DFT results

Calculations on Mn replacing Al in α-Al2O3 (lowest-energy configuration for each charge state) with DFT (r2SCAN) (remark: the supercell may bias an open shell's anisotropy; not checked against measurements) yield a ∂E^f/∂ε_biax, (001) plane, tensile ε > 0, q = -1, EF = VBM of -313 meV/% and a strain sensitivity of the charged-state formation energy at the VBM, q = -1, uniaxial tensile stress along [100], signed per unit tensile strain of -110 meV/%.
Calculations on a H interstitial paired with a H interstitial in fluorite CaF2 (lowest-energy configuration for each charge state) with hybrid DFT (HSE06) (remark: the pair may not be bound; not checked against measurements) yield a minimum dE_f/dε over defect orientations for biaxial tensile strain in the (001) plane, q = +2, EF at the VBM of -202 meV/%, an upper bound over defect orientations of the formation energy change per unit tensile biaxial strain in the (001) plane, charge +2, Fermi level at VBM of -107 meV/%, a strain derivative of the defect formation energy for uniaxial stress along [110] (tensile strain positive), charge state +2, EF at the VBM, minimum over defect orientations of -128 meV/% and a max. dE_f/dε over orientations (uniaxial stress ∥ [110], tensile ε > 0, q = +2, EF = E_VBM) of 23 meV/%.
Calculations on Li replacing Mg paired with a missing Mg atom in periclase (MgO) (lowest-energy configuration for each charge state) with DD-r2SCAN (remark: the supercell may bias an open shell's anisotropy; not checked against measurements) yield a minimum dE_f/dε over defect orientations for biaxial tensile strain in the (001) plane, q = -1, EF at the VBM of -48 meV/%, an upper bound over defect orientations of the formation energy change per unit tensile biaxial strain in the (001) plane, charge -1, Fermi level at VBM of -27 meV/%, a strain derivative of the defect formation energy for uniaxial stress along [110] (tensile strain positive), charge state -1, EF at the VBM, minimum over defect orientations of -23 meV/% and a max. dE_f/dε over orientations (uniaxial stress ∥ [110], tensile ε > 0, q = -1, EF = E_VBM) of -6 meV/%.
With hybrid DFT (HSE06), we obtain for interstitial O next to interstitial O in monoclinic ZrO2 (space group P21/c) (in its lowest form at each charge) (remark: the supercell may bias an open shell's anisotropy; not checked against measurements) a ∂E^f/∂ε_biax, (001) plane, tensile ε > 0, q = +1, EF = VBM of -84 meV/% and a strain sensitivity of the charged-state formation energy at the VBM, q = +1, uniaxial tensile stress along [100], signed per unit tensile strain of -4 meV/%.
With hybrid DFT (HSE06), we obtain for W replacing In paired with a missing Ga atom in InGaZnO4 (space group P2/m, No. 10) (ordered cation arrangement, most stable geometry at each charge q) (remark: the supercell may bias an open shell's anisotropy; not checked against measurements) a ∂E^f/∂ε_biax, (001) plane, tensile ε > 0, q = +1, EF = VBM of 43 meV/% and a strain sensitivity of the charged-state formation energy at the VBM, q = +1, uniaxial tensile stress along [100], signed per unit tensile strain of 13 meV/%.
Calculations on Re replacing In in c-In2O3 (lowest-energy configuration for each charge state) with DD-r2SCAN (remark: the supercell may bias an open shell's anisotropy; not checked against measurements) yield a minimum dE_f/dε over defect orientations for biaxial tensile strain in the (001) plane, q = +3, EF at the VBM of -43 meV/%, an upper bound over defect orientations of the formation energy change per unit tensile biaxial strain in the (001) plane, charge +3, Fermi level at VBM of 0 meV/%, a strain derivative of the defect formation energy for uniaxial stress along [110] (tensile strain positive), charge state +3, EF at the VBM, minimum over defect orientations of -20 meV/% and a max. dE_f/dε over orientations (uniaxial stress ∥ [110], tensile ε > 0, q = +3, EF = E_VBM) of 0 meV/%.
Calculations on Pd on Si's site in alpha-quartz SiO2 (space group P3221) (in its lowest form at each charge) with HSEsol (remark: the spin is unsure; the supercell may bias an open shell's anisotropy; not checked against measurements) yield a dE_f/dε for biaxial strain in the (001) plane, tension positive, q = 0 of 34 meV/%, a lowest slope of formation energy vs. tensile strain among defect orientations, uniaxial stress along [100], charge 0 of -27 meV/% and a highest slope of formation energy vs. tensile strain among defect orientations, uniaxial stress along [100], charge 0 of 39 meV/%.
Calculations on a F interstitial paired with a H interstitial in m-HfO2 (lowest-energy configuration for each charge state) with DD-r2SCAN (remark: the supercell may bias an open shell's anisotropy; not checked against measurements) yield a ∂E^f/∂ε_biax, (001) plane, tensile ε > 0, q = +1, EF = VBM of -45 meV/% and a strain sensitivity of the charged-state formation energy at the VBM, q = +1, uniaxial tensile stress along [100], signed per unit tensile strain of 42 meV/%.
With DD-r2SCAN, we obtain for C replacing N paired with an O interstitial in beta-Si3N4 (space group P63/m, No. 176) (lowest-energy configuration for each charge state) (remark: the supercell may bias an open shell's anisotropy; not checked against measurements) a dE_f/dε for biaxial strain in the (001) plane, tension positive, q = 0 of -140 meV/%, a lowest slope of formation energy vs. tensile strain among defect orientations, uniaxial stress along [100], charge 0 of -85 meV/% and a highest slope of formation energy vs. tensile strain among defect orientations, uniaxial stress along [100], charge 0 of 6 meV/%.
Calculations on Al replacing Y paired with a H interstitial in cubic Y2O3 (space group Ia-3, No. 206) (lowest-energy configuration for each charge state) with hybrid DFT (HSE06) (remark: the supercell may bias an open shell's anisotropy; not checked against measurements) yield a minimum dE_f/dε over defect orientations for biaxial tensile strain in the (001) plane, q = +2, EF at the VBM of 1 meV/%, an upper bound over defect orientations of the formation energy change per unit tensile biaxial strain in the (001) plane, charge +2, Fermi level at VBM of 73 meV/%, a strain derivative of the defect formation energy for uniaxial stress along [110] (tensile strain positive), charge state +2, EF at the VBM, minimum over defect orientations of -58 meV/% and a max. dE_f/dε over orientations (uniaxial stress ∥ [110], tensile ε > 0, q = +2, EF = E_VBM) of 63 meV/%.
Calculations on B replacing Si in Si2N2O (space group Cmc21, No. 36) (lowest-energy configuration for each charge state) with DFT (r2SCAN) (remark: the supercell may bias an open shell's anisotropy; not checked against measurements) yield a ∂E^f/∂ε_biax, (001) plane, tensile ε > 0, q = +1, EF = VBM of 201 meV/% and a strain sensitivity of the charged-state formation energy at the VBM, q = +1, uniaxial tensile stress along [100], signed per unit tensile strain of 85 meV/%.
Calculations on Mn replacing Hf in HfZrO4 (space group Pc, No. 7) (ordered alloy, lowest-energy configuration for each charge state) with DD-r2SCAN (remark: the supercell may bias an open shell's anisotropy; not checked against measurements) yield a ∂E^f/∂ε_biax, (001) plane, tensile ε > 0, q = -1, EF = VBM of 83 meV/% and a strain sensitivity of the charged-state formation energy at the VBM, q = -1, uniaxial tensile stress along [100], signed per unit tensile strain of 28 meV/%.
With DFT (r2SCAN), we obtain for C replacing O paired with C replacing O in monoclinic Ga2O3 (lowest-energy configuration for each charge state) (remark: the supercell may bias an open shell's anisotropy; not checked against measurements) a ∂E^f/∂ε_biax, (001) plane, tensile ε > 0, q = +1, EF = VBM of -56 meV/% and a strain sensitivity of the charged-state formation energy at the VBM, q = +1, uniaxial tensile stress along [100], signed per unit tensile strain of 37 meV/%.
Calculations on Cr replacing Ti in anatase (TiO2) (lowest-energy configuration for each charge state) with DD-r2SCAN (remark: the supercell may bias an open shell's anisotropy; not checked against measurements) yield a dE_f/dε for biaxial strain in the (001) plane, tension positive, q = 0 of 0 meV/%, a lowest slope of formation energy vs. tensile strain among defect orientations, uniaxial stress along [100], charge 0 of -35 meV/% and a highest slope of formation energy vs. tensile strain among defect orientations, uniaxial stress along [100], charge 0 of 35 meV/%.
Calculations on N on O's site in ZrSiO4 (space group I41/amd) (in its lowest form at each charge) with DFT (r2SCAN) (remark: the supercell may bias an open shell's anisotropy; not checked against measurements) yield a dE_f/dε for biaxial strain in the (001) plane, tension positive, q = 0 of -41 meV/%, a lowest slope of formation energy vs. tensile strain among defect orientations, uniaxial stress along [100], charge 0 of -42 meV/% and a highest slope of formation energy vs. tensile strain among defect orientations, uniaxial stress along [100], charge 0 of 3 meV/%.
With DD-r2SCAN, we obtain for N on O's site in HfSiO4 (space group I41/amd) (in its lowest form at each charge) (remark: the supercell may bias an open shell's anisotropy; not checked against measurements) a dE_f/dε for biaxial strain in the (001) plane, tension positive, q = 0 of -49 meV/%, a lowest slope of formation energy vs. tensile strain among defect orientations, uniaxial stress along [100], charge 0 of -50 meV/% and a highest slope of formation energy vs. tensile strain among defect orientations, uniaxial stress along [100], charge 0 of 3 meV/%.